First-principles data

Q: What does DFT (r2SCAN) give for Zr10AlIn6Sn (space group P-31m)?
A: The density of electronic states g(E) within roughly 0.4 eV on either side of the Fermi level is 0.909 states/eV per atom.

Task: estimate the DFT-PBEsol result for Nb4TaVC2N4 (space group Cm, no. 8) (+1% uniaxial deformation along [100]).
Answer: density of electronic states g(E) within roughly 0.4 eV on either side of the Fermi level 0.475 states/eV per atom, energy relative to the unstrained structure 1.449 meV per atom and uniaxial tensile stress (negative in compression) 4.480 GPa

Q: What does DFT-PBE give for GeSi5C5Sn (space group Cm, no. 8) ([100]–[010] shear strain: +3.6%)?
A: The density of electronic states g(E) within roughly 0.4 eV on either side of the Fermi level is 0.089 states/eV per atom.

Task: estimate the DFT-PBEsol result for Fe3Co6GeSi2 (space group P-3m1).
Answer: density of electronic states g(E) within roughly 0.4 eV on either side of the Fermi level 0.721 states/eV per atom, degree of spin polarisation around EF -45.04 % and maximum atom-resolved spin moment 2.756 Bohr magnetons